Simulation summary

Compound, Case, Theory, Remark, Principal ⁹¹Zr hyperfine value (smallest in size) [MHz], Principal ⁹¹Zr hyperfine value (middle in size) [MHz], Principal ⁹¹Zr hyperfine value (largest in size) [MHz]
monoclinic zirconium dioxide, "complex formed by an O vacancy and N incorporated on the O sublattice, charge 0, spin 1/2, on the O site with 4 Zr at a mean 2.21 Å and the O site with 3 Zr at a mean 2.09 Å, about C1 symmetry, nucleus: Zr with 6 O at 2.08 to 2.28 Å and 1 N at 2.21 Å, 6.23 Å from the atom with the most spin", hybrid DFT (HSE06), "hardly checked against measurements for such a metal; much of the isotropic part may be the PAW potential's error; the isotropic part is numerically unsure by about 3 MHz; the orbital term is left out, and may be large; the isotropic part lacks core polarization", -9.12, -9.75, -12.1